First-principles data

r2SCAN gives Cs4BiSbO5 (Cm) (remark: doubtful: the cell and its end members may not have kept one structure) an alloy formation enthalpy from the Cm parent compounds Cs4Sb2O5 and Cs4Bi2O5 of -2.986 meV atom⁻¹.
r2SCAN gives Mg substituting for Ag in AgZn2GaO4 (I-42m) (1 in 4) an a of 4.779 Å, a lattice parameter c of 8.730 Å, a mean dopant–neighbour distance over the 4 closest atoms of 2.040 Å and a relative change in volume per atom of -0.883 %.
PBEsol gives intermetallic ScZr4Co5 (P4/mmm, tetragonal) a net magnetization of 0.3 Bohr magnetons per atom.
r2SCAN+SOC predicts that Sb substituting for Se in stannite Cu2CdGeSe4 (I-42m) (1 in 16) (remark: doubtful: it includes the strain energy of another functional's geometry) has a ΔE_sub of 1.4 eV.
MACE-MPA-0 (machine-learned potential) gives Bi4O4TeS (Cmmm) a VRH shear modulus G of 20.61 GPa, a modulus of elasticity (Hill average) of 57.34 GPa, a frequency of the highest optical mode at Γ in the computed cell of 478.5 cm⁻¹, an alloy formation enthalpy from the Pnnm parent compounds Bi2O2S and Bi2O2Te of 27.38 meV atom⁻¹, a Hill-averaged Poisson ratio of 0.391 and a longitudinal sound velocity vl (polycrystalline) of 3.546 km s⁻¹.
PBEsol predicts that the (11-20) facet of hafnium zirconium sulfide (HfZr2S6) (P-3m1, trigonal) (4.7 Å thick) has a conduction band minimum below the vacuum level of 5.0 eV.
GAM gives the (101) intermetallic FeCoPd4 surface (P4/mmm, tetragonal) (10.5 Å thick) (remark: doubtful: it includes the strain energy of another functional's geometry) a γ_surf of 1.6 J/m^2.
r2SCAN predicts that Cd5S3Te2 (R3m) has a volume per atom of 29 Å³ per atom.
r2SCAN+D3(BJ) predicts that a free-standing 2D crystal of tantalum tungsten sulfide (TaW2S6) (Cm, monoclinic) (1 layer thick) has a cleaving energy of 0.5 J/m^2.
HSEsol gives intermetallic ZrCu4Al8 (C2/m, monoclinic) a density of states within about 0.4 eV of the Fermi energy of 0.276 states/eV per atom.
r2SCAN gives intermetallic Hf4Mo3 (C2/m, monoclinic) a volume per atom of 19 Å³ per atom.
r2SCAN predicts that a Te-on-S substitution in famatinite (Cu3SbS4) (on 1 of 16 sublattice sites) has a density of states within about 0.4 eV of the Fermi energy of 0.273 states/eV per atom.
HSE06 gives a Mg-on-Sc substitution in intermetallic ScZn2 (P-62m, hexagonal) (on 1 of 9 sublattice sites) a ΔE_sub of 0.9 eV.
optB88-vdW predicts that a Sb-on-Sn substitution in intermetallic Ag5InSn (P4/mmm, tetragonal) (on 1 of 4 sublattice sites) has a density of states within about 0.4 eV of the Fermi energy of 0.342 states/eV per atom.
r2SCAN predicts that Sr4Ca4SiGe3 (I4mm, tetragonal) has a volume per atom of 32 Å³ per atom.
BEEF-vdW gives a Ca-on-Ba substitution in BaCN2 (R-3c, rhombohedral) (on 1 of 12 sublattice sites) a calculated width of the largest electronic gap close to EF of 1.882 eV and a calculated energy of the lowest unoccupied state relative to the highest occupied state of 1.882 eV.
HSE06 gives the (010) Ti3Pt2PdZn2Al surface (Amm2, orthorhombic) (19.3 Å thick) a density of states within about 0.2 eV of the Fermi energy of 0.517 states/eV per atom.
PET-OMat-S (machine-learned potential) gives intermetallic VRu3 (Pm-3m, cubic) a K0 of 259 GPa.
r2SCAN+D3(BJ) predicts that ordered FrBr0.8I0.2 (Immm, orthorhombic) has an E_f of -2.1 eV atom⁻¹.
MS-B86bl gives intermetallic Ta3V3RhNi (R3, rhombohedral) a density of states within about 0.4 eV of the Fermi energy of 0.973 states/eV per atom and an alloy formation enthalpy from the Pm-3 parent compounds V6RhNi and Ta6RhNi of 18.05 meV atom⁻¹.
PBEsol predicts that HfZrTi2Cu4Si8 (I4mm, tetragonal) has a volume per atom of 14 Å³ per atom.
BLYP gives Li2UN2 (P-3m1) a density of states within about 0.4 eV of the Fermi energy of 0.792 states/eV per atom, a spin polarization ratio near the Fermi energy of 55.23 % and a largest atomic spin magnetic moment of 1.741 μB.
mBEEF gives the (11-20) Ti4C3Bi surface (R-3m, rhombohedral) (7.9 Å thick) (remark: doubtful: it includes the strain energy of another functional's geometry) a γ_surf of 2.2 J/m^2.
DD-RSH-CAM gives a neutral F vacancy (site 1 of 2) in LiH2AsOF6 (Imma) (44-atom cell) (remark: doubtful: differences from other cells or methods may come from unequal k-meshes, smearings or other settings) a largest atomic spin magnetic moment of 0.187 μB.
r2SCAN+D3(BJ) gives a Ga-on-Al substitution (site 3 of 4) in ordered Sc0.5Al0.5N (Pm, monoclinic) (on 1 of 8 sublattice sites) a ΔE_sub of 1.9 eV.
HSE06 gives the neutral Cu self-interstitial in copper bismuth oxide (Cu6BiO8) (Fm-3m, cubic) (30-atom supercell, elemental reference states) (remark: doubtful: it includes the strain energy of another functional's geometry) a defect formation enthalpy ΔHf of 2.0 eV.
BEEF-vdW gives the (100) surface of TiCo5 (Cmmm) (3.5 Å film) (remark: doubtful) a net magnetization of 1.1 Bohr magnetons per atom.
GAM gives cadmium zinc telluride (CdZn2Te3) (Cmc21, orthorhombic) a directionally averaged hole effective mass (harmonic mean) of 0.233 m_0.
PET-MAD-S 1.6 (machine-learned potential) gives titanium lead oxide (Ti8PbO9) (R3m, rhombohedral) (two widely spaced dopants) a binding energy Eb of the defect pair (negative for attraction) of -0.472 eV.
PBEsol+DMFT gives TiAgIn (C2/m) a largest persistent d-electron local moment in the paramagnet of 0.616 μB, a largest unscreened (instantaneous) d-shell local moment of 1.745 μB and a quasi-particle mass in units of the bare band mass of 1.644.
MS0 gives a free-standing 2D crystal of W4MoS6Te4 (Cm, monoclinic) (1 layer thick) (remark: doubtful) a valence band maximum below the vacuum level of 5.0 eV.
TPSS predicts that Bi2Se3O10 (C2/c, monoclinic) (remark: doubtful: it includes the strain energy of another functional's geometry) has an E_f of -0.9 eV atom⁻¹.